First-principles data

At the DFT-r2SCAN level, a $\mathrm{Mn_{Zn}}$ center in Zn$_{2}$SiO$_{4}$ (zinc orthosilicate) (space group I$\bar{4}$2d) (1 of 12 replaced) shows a total spin magnetic moment of the cell of 5 Bohr magnetons and a highest spin moment of any atom of 4.231 Bohr magnetons. At the rev-vdW-DF2 level, a $\mathrm{Hg_{Li}}$ center in Li$_{2}$CrO$_{2}$F (space group P$\bar{3}$m1) (1 of 8 replaced) (remark: not the ground state; doubtful: the moment doesn't fit the electron count, so bands are partly filled on this k-mesh) shows a total spin magnetic moment of the cell of 12.18 Bohr magnetons and a highest spin moment of any atom of 2.854 Bohr magnetons.